crystal  space group  system  functional  remark  result
antipolar orthorhombic (Pbca) ZrO2 with Sc on 6.25% of the cation sites and compensating vacancies on 1.56% of the O sites  -  clamped to the polar phase's (001) plane at 0% biaxial strain, in its own lowest orientation, one quasi-random Zr30Sc2O63 cell  r²SCAN+rVV10  -  effective coordination number of Sc 6.3; mean bond length of Sc 2.141 Å; effective coordination number of Zr 6.8; mean bond length of Zr 2.144 Å; effective coordination number of O 3.4; mean bond length of O 2.142 Å
amorphous In-Ga-Zn oxide (In:Ga:Zn = 1:1:4)  -  O atom (bonded to 1 Ga and 3 Zn; 3.97 Å from the defect) at interstitial H (charge -1; as H on metal; nearest metals In at 1.8 Å, Ga at 2.4 Å, Zn at 2.6 Å, Zn at 2.7 Å and Ga at 3.3 Å)  DFT-r2SCAN  not checked against measurements; a learned potential made the glass; usually not the lowest form at this charge; without the cell's charged background, about 0.2 eV higher per unit of positive charge; with the core hole its sign may differ  initial-state O 1s binding-energy shift (relative to its element's mean in the defect-free film) 0.27 eV; initial-state O 1s binding-energy shift (relative to the same atom without the defect) 0.01 eV
gaseous TiS  -  name: titanium monosulfide  ωB97X-D3(BJ)  -  Hirshfeld charge on the Ti atom 0.42 e; Hirshfeld charge on the S atom -0.42 e; Hirshfeld spin population on the Ti atom 2.11; Hirshfeld spin population on the S atom -0.11
α-cristobalite SiO2(101) with 4.9 single silanols per nm²  -  reaction Y-O-H* + HfCl4 → Y-O-HfCl3* + HCl (next cycle's ligand exchange; following O-H* + YCp3 → O-Y(C5H5)2* + CpH and then O-Y(C5H5)2* + H2O → O-Y(C5H5)(OH)* + CpH and then O-Y(C5H5)(OH)* + H2O → O-Y(OH)2* + CpH; the grafted Y is bonded to three O and one OH of the surface), 1.63 nm² cell  RPBE//r²SCAN+rVV10  r2SCAN+rVV10 missed its lab check on barriers; a surface group had already gained or lost an atom, unlike in the equation; no saddle was found; the starting fragment isn't quite the equation's  activation barrier (from the adsorbed state) 1.23 eV
ScAl3  Pm-3m, #221  isolated 1.42 nm thick (111) slab, thickness 6 ML, temperature 300 K, current direction [10-1]  RPBE on rescaled r²SCAN geometries  not checked against measurements  ballistic conductance per width (Fermi level shifted by -0.2 eV) 8.40 G₀/nm; ballistic conductance per width (Fermi level shifted by -0.1 eV) 7.64 G₀/nm; ballistic conductance per width (Fermi level shifted by +0.1 eV) 6.95 G₀/nm; ballistic conductance per width (Fermi level shifted by +0.2 eV) 6.61 G₀/nm
Si  -  substitutional Ti, charge -1, spin 1/2, about D2d symmetry, nucleus: Si with 4 Si at 2.35 to 2.36 Å, 5.95 Å from the atom with the most spin, mean of 4 alike  r²SCAN on HSE06 geometries  sensitive to the k-mesh; the isotropic part lacks core polarization  isotropic ²⁹Si hyperfine coupling a 1.58 MHz; axial ²⁹Si hyperfine coupling b (A∥ = a + 2b) 0.20 MHz
4H-SiC  P63mc  interstitial B, in its lowest form at each charge  DD-r²SCAN  not checked against measurements  relaxation volume (charge +1, Fermi level at the valence band top) 2.6 Å³; relaxation volume (charge +1, Fermi level at the conduction band bottom) 3.1 Å³; slope of the formation energy with tensile biaxial strain in the (001) plane (charge +1, Fermi level at the valence band top) -2 meV/%; slope of the formation energy with tensile strain under uniaxial stress along [100] (charge +1, Fermi level at the valence band top) -1 meV/%
P42/nmc-phase ZrO2 whose cation sites are 12.5% Ga and whose O sites are 3.12% vacant, the vacancies compensating the dopant  -  polar-phase (001) in-plane lattice, ε_∥ = 0%, this phase in its lowest-energy epitaxial orientation, single quasirandom Zr28Ga4O62 supercell  DFT (LDA)  not checked against measurements; the tetragonal cell is distorted, and is tetragonal only on average  mean optical permittivity 5.35
gaseous CH2OMe  -  name: methoxymethyl radical  r²SCAN-D4//ωB97X-D3(BJ)  -  adiabatic ionization energy 7.17 eV
am-InGaZnO4  -  Ga atom (bonded to 4 O; 3.47 Å from the defect) at an O vacancy holding one H (charge +1; as H on metal; the missing O was bonded to 3 In and 1 Ga; nearest metals In at 2.2 Å, Ga at 2.3 Å, In at 2.3 Å, In at 2.7 Å and Ga at 3.6 Å)  LAK on r²SCAN geometries  such values missed their lab check; a learned potential made the glass  quadrupole coupling C_Q of ⁷¹Ga 6.2 MHz
CH3NH2* dissociation to CH2NH2* + H* at the (111) surface of rhodium  -  -  harmonic transition-state theory on RPBE//rev-vdW-DF2  -  log10 of the forward rate constant in s⁻¹ (200 °C) 3.4; log10 of the forward rate constant in s⁻¹ (300 °C) 5.0; log10 of the forward rate constant in s⁻¹ (400 °C) 6.1; log10 of the backward rate constant in s⁻¹ (300 °C, per site at unit coverages) 5.8; log10 of the reaction probability per collision from the gas (300 °C) -7.1
AlN(10-10), with one F on each top Al and one H on each top N  -  surface F atom (bonded to Al, and to Hf of the adsorbate; level with the adsorbate-free surface's top heavy atom; one of 2 alike) beside intact adsorbed HfCl4, surface coverage 1.08 nm⁻²  r²SCAN on r²SCAN+rVV10 geometries  -  Bader charge of F (ground state) -0.86 e; Bader charge of F (with the core hole, counting its charge) -0.06 e
TiN (100), bare  -  reaction Mo(MeCp)(CO)2(NO) → O* + C8H7MoNO2* (Mo(MeCp)(CO)2(NO) = dicarbonyl(methylcyclopentadienyl)(nitrosyl)molybdenum) at a full inhibitor layer of bis(dimethylamino)dimethylsilane (bound by SiMe2(NMe2)2 → SiC4H12N* + C2H6N*; 1.1 per nm²), at a gas pressure of 10 Pa, in a 1.78 nm² simulation cell  transition-state theory on r²SCAN+rVV10  not checked against measurements; from a constrained structure, not a true saddle; its electronic state is in doubt; the rate leaves out the wait in a deeper state, so may be far too fast; the top may be a constrained point on the way into the layer; with estimated vibrations  log10 of the net rate per site in s⁻¹, ignoring competing reactions (150 °C) 0.7; log10 of the net rate per site in s⁻¹, ignoring competing reactions (250 °C) 1.1; log10 of the net rate per site in s⁻¹, ignoring competing reactions (350 °C) 0.5
wurtzite AlN doped with 16.7% B on the cation sites, with the dopants aligned in continuous columns along the c axis  -  variable-cell relaxation to zero stress, Al40B8N48 supercell  r²SCAN+rVV10  not checked against measurements  lattice constant a 3.021 Å; lattice constant c 4.821 Å
P in place of one Mo atom in the top plane of the Mo(110) surface  -  -  r²SCAN+rVV10 on rescaled rev-vdW-DF2 geometries  the same calculation in rev-vdW-DF2 missed its lab check on pure metals  substitution energy (P taken from gaseous PH3 minus 3/2 H2, Mo returned to solid Mo) -2.06 eV; segregation energy (from the like site 4.4 Å deep, negative if this site is favored) -2.05 eV
amorphous multicomponent oxide with In, Ga and Zn cations in a mole ratio of 1:1:2  -  mean spectrum of 8 random O atoms, melt-quench model no. 2, without defects, 1 eV smearing, energy calibration from the experimental ZnO peak position  r²SCAN with half a core hole  such values missed their lab check; a learned potential made the glass  onset of the O K-edge absorption (where the cross-section reaches 0.25 Mb) 531.80 eV; centroid of the O K-edge absorption (over 528 to 548 eV) 538.78 eV; peak energy of the O K-edge absorption (the only peak) 537.2 eV
gas-phase reaction CH3C(O)OH + SiCl(OSiH3)3 → HCl + Si(OSiH3)3(OC(O)(CH3))  -  second reactant: a molecular model of a chloride; surface modeled: silica  ωB97X-D3(BJ)  -  H-Cl distance (new bond in the first product) 1.28 Å; H-Cl Mayer bond order (new bond in the first product) 0.99; Si-O distance (new bond in the second product) 1.68 Å; Si-O Mayer bond order (new bond in the second product) 1.11; Hirshfeld charge on the Si at the reaction site in the second product 0.62 e
polar Pca2₁ phase of Hf0.5Zr0.5O2 with 6.25 cat.% Ga and compensating vacancies on 1.56% of O sites  -  (001) film, -1% biaxial strain, Hf15Zr15Ga2O63 SQS cell, homogeneous polarization switching via Pbcm with O crossing the cation planes  r²SCAN+rVV10  -  mean travel of the anions relative to the cations 0.736 Å; effective charge of an anion over its travel -1.99 e
O_i defect in amorphous Ga-Zn oxide, cation ratio Ga:Zn = 2:1  -  site that at defect charge 0 hosts a peroxo group, with two O–Ga bonds of 2.06 and 2.22 Å from one O and two of 1.95 and 2.08 Å from the other  DFT-HSE06  a learned potential made the glass; not checked against measurements, and a related check on crystals missed; the RPA puts such levels lower in energy; one site in one model  transition level below conduction band (0/-2) 1.41 eV
the reaction Ru(MeCp)2* → Ru(MeCp)* + (MeCp)* on Ru(0001)  -  -  RPBE//rev-vdW-DF2  the saddle is mainly another motion than the bond's breaking  energy of the transition state relative to the gas-phase reactant 1.92 eV
added copper atom in borosilicate glass with B:Si = 4:15  -  q = 0, cell-to-cell mean  DFT-r2SCAN  not checked against measurements; the glass is a bond-switching model  barrier to migrate 10 Å from its lowest site 0.45 eV
clean Cu(111) surface versus an a-SiO2 surface with 4.1 OH groups per nm²  -  initial uptake of (cyclopentadienyl)tris(dimethylamido)hafnium after the inhibitor acetylacetone (enol) (100 Pa; a layer with a one-molecule gap in each cell wherever it stays), p_precursor = 10 Pa  transition-state theory on optB88-vdW//r²SCAN+rVV10 (no better than guessing on published processes)  r2SCAN+rVV10 missed its lab check on sticking probabilities; first steps on ideal surfaces, not a film's selectivity; one patch of a glass that a learned potential made; the slab has a lower form; this approach missed its lab check on selectivity; uptake on Cu(111) is rough  log10 of the uptake rate on Cu(111) over that on SiO2 (150 °C) -0.1; log10 of the uptake rate on Cu(111) over that on SiO2 (250 °C) -0.8; log10 of the uptake rate on Cu(111) over that on SiO2 (350 °C) -1.6
pristine Cu(111)  -  C atom (in C3H7Cl2Si; bonded to 3 H and C) of reacted Si(nPr)Cl3 (split into C3H7Cl2Si (on Cu) and Cl (on Cu)), surface coverage 1.14 nm⁻²  r²SCAN+rVV10  other products may be lower  bond length C-H 1.09 Å; bond length C-C 1.52 Å; height above the adsorbate-free surface's top heavy atom 4.1 Å
BN  F-43m  interstitial H, charge 0, spin 1/2, about C3v symmetry, nucleus: B with 1 H at 1.31 Å and 3 N at 1.51 Å, with the most spin  DD-PBE0 on HSE06 geometries  -  isotropic ¹¹B hyperfine coupling a 60.6 MHz; axial ¹¹B hyperfine coupling b (A∥ = a + 2b) 47.8 MHz; quadrupole coupling eQVzz/h of ¹¹B -0.72 MHz; net spin on the atom (in its Voronoi cell) 0.387 electrons